Calculated properties

crystal & space group & system & method & remark & result & expt. \\
\hline
Ge5SiN8 & Pm & Bi substituting for Ge (site 1 of 5), 1 in 10 & DFT (PBEsol) & - & unit-cell edge length a 7.998 Å; cell parameter along the b axis 3.108 Å; lattice parameter c 8.211 Å; mean distance between the dopant and its 4 nearest neighbours 2.133 Å; lattice volume change on a per-atom basis 4.279 % & - \\
Pd3Au2CuSn6 & P-3m1 & substitutional Ga on the Au site, x_Ga = 25% & DFT (PBE) & - & unit-cell edge length a 4.242 Å; lattice parameter c 16.50 Å; mean distance between the dopant and its 8 nearest neighbours 2.823 Å; lattice volume change on a per-atom basis 0.230 % & - \\
SrBi3 & Pm-3m & - & DFT (PBEsol) & - & unit-cell edge length a 4.987 Å; D_calc 9.569 g/cm³; ⟨d_NN⟩ 3.526 Å; smallest interatomic separation 3.526 Å & a = 5.042 Å (L1_2) \\
PdSeS & Pca21 & - & rev-vdW-DF2 & doubtful & unit-cell edge length a 7.392 Å & - \\
Sc2TaNbO8 & P2 & Hf substituting for Sc (site 1 of 2), 1 in 4 & DFT (PBEsol) & - & unit-cell edge length a 4.815 Å; cell parameter along the b axis 5.679 Å; lattice parameter c 5.112 Å; mean distance between the dopant and its 6 nearest neighbours 2.076 Å; lattice volume change on a per-atom basis 0.654 % & - \\
ordered W0.5Mo0.5Se1.5S0.5 & P3m1 & - & PBE+D3(BJ) & - & unit-cell edge length a 3.246 Å; lattice parameter c 12.59 Å & - \\
Ti3NbSi8 & Cm & - & DFT (PBE) & - & unit-cell edge length a 7.100 Å; cell parameter along the b axis 7.197 Å; lattice parameter c 7.048 Å & - \\
Si4N4SeO & Cm & - & DFT (PBEsol) & - & unit-cell edge length a 5.478 Å; cell parameter along the b axis 9.624 Å; lattice parameter c 4.837 Å & - \\